Calculated properties

When interstitial H paired with Zn substituting for Cu in cubic Cu (copper) (Fm$\bar{3}$m, No. 225) (108-site supercell) is calculated with r²SCAN, the Zn–H separation in the most stable configuration found is 3.10 Å.